DFT results

When a surface Hf atom (bonded to 4 F and 4 O; 2.2 Å below the adsorbate-free surface's top heavy atom; one of 2 alike) beside intact adsorbed pyridine on fluorinated m-HfO2(-111) slab with 18.3 F atoms per nm² of surface (coverage 0.76 per nm²) is calculated with r2SCAN on r2SCAN+rVV10 geometries (remark: the surface is metastable, as it has a lower form; a bond of the surface opens), the ground-state Bader charge of Hf is 2.73 e, the q_Bader(Hf) with the core hole (hole charge included) is 2.92 e and the range (max − min) of Hf 4f7/2 shifts over like atoms in the initial-state approximation is 0.07 eV.